DFT results

methylated a-SiO2 (SiOCH model) with 2.8 Si-CH3 and 1.4 OH per nm², reaction O-H* + SiH3(NSi2H6) → O-SiH2(NSi2H6)* + H2, 1.45 nm² surface unit cell, gas-phase pressure of 10 Pa by transition-state theory on rev-vdW-DF2//r2SCAN+rVV10 (remark: this method missed its lab check on sticking probabilities; one patch of a glass that a learned potential made; the slab may have a lower form; with estimated vibrations) -> log10 of the rate constant of the reaction from the adsorbed state in s⁻¹ (250 °C) -1.1